Computed values

compound  symmetry  case  theory  remark  γ_surf [J m-2]
inverse spinel magnesium indium oxide  Imma  (121)-oriented surface  r2SCAN  -  1.46
A15-type V3Ge  -  (110)-oriented surface  r2SCAN  -  2.37
CaPbAl4O8  Imm2  (101)-oriented surface  r2SCAN  -  1.50
Pd5PtSi  P4/mmm  (001)-oriented surface  r2SCAN  -  1.68
La3SiCl3  I4_132  (110)-oriented surface  r2SCAN  -  0.50
BaCO3 (barium carbonate)  R3m  (01-12)-oriented surface  r2SCAN  may be polar  0.53
LaAg2Cd  Fm-3m  (331)-oriented surface  r2SCAN  -  0.88
Ti5VC3  C2/m  (11-1)-oriented surface  r2SCAN  -  2.85
Sr8BiAl11O24Se2  P-4  (112)-oriented surface  r2SCAN  -  1.06
ZnV2O4  Fd-3m  (111) surface  r2SCAN  -  1.55
La3Rh4P4  Immm  (114)-oriented surface  r2SCAN  -  1.07
Cd2ZnTe3  Cc  (33-1)-oriented surface  r2SCAN+rVV10  -  0.39
defect chalcopyrite zinc gallium telluride  -  (103)-oriented surface  r2SCAN  -  0.40
Ag2CdGeTe4  I-4  (213)-oriented surface  r2SCAN  may be polar  0.35
Ba2HfTiO6  P4mm  (110)-oriented surface  r2SCAN  -  1.18
SrPd2Zn2  I4/mmm  (112)-oriented surface  r2SCAN  -  0.97